Computed values

monoclinic Ta2PtSe7 (C2/m) / r2SCAN+D4 / net spin moment: 0.0 μ_B/atom
monoclinic Cd4SiSe6 (Cc) / r2SCAN+rVV10 / formation energy: -0.7 eV per atom
cubic Sr4Al6O13 (I-43m) / r2SCAN+U, at the ground state's structure / Ce(III) 5d level depth below E_C (est.): -0.23 eV
Cd3TeS2 (Cc), (010) surface / r2SCAN+rVV10 / ionization potential: 6.0 eV
Mn4Fe3Al (Immm), (001) surface / r2SCAN / r²SCAN ΔE_ads(H): -0.846 eV / CO adsorption energy (r2SCAN): -2.26 eV / E_ads(H) − E_ads(CO) (r²SCAN): 1.42 eV
CaCoOTe (P63mc) / r2SCAN+U / density: 4.77 g/cm3
monoclinic Cu2In2TeS3 (C2), neutral In vacancy defect, In-rich / r2SCAN / energy of formation: 2.7 eV
rhombohedral Fe6AlGe(10-11) (R-3m) / r2SCAN / surface energy σ: 2.0 J m-2
monoclinic W2N3 (ditungsten trinitride) (Cm) / r2SCAN+rVV10 / bulk modulus K: 293 GPa
tetragonal Zn2SnSiP4 (I-4) / the study of doping limits (r2SCAN+rVV10, against HSE06's band edges) / p-type doping limit relative to the valence band maximum: 0.05 eV / n-type Fermi-level limit below E_C: 0.35 eV
orthorhombic Ca2HfO4 (Pbam) / HSE06 / cell volume per atom: 13 A^3/atom
monoclinic Sr5Ge2N6 (C2/c) / HSE06 / theoretical E_g (direct): 2.68 eV / theoretical fundamental gap including spin–orbit effects: 2.56 eV